hybrid DFT (HSE06) gives a single N-for-O substitution in a low-density model of amorphous InGaZnO4 at 5.24 g/cm³ (at an O site originally bonded to Ga at 1.81 Å, Ga at 1.85 Å, Zn at 2.01 Å) (remark: a learned potential made the glass; not checked against measurements, and a related check on crystals missed; a single hole may be bound too weakly; one site in one model; may include the glass's own relaxation) a (+1/0) thermodynamic transition level below the conduction band edge of 1.26 eV and a (+1/0) thermodynamic transition level above the valence band edge of 1.22 eV.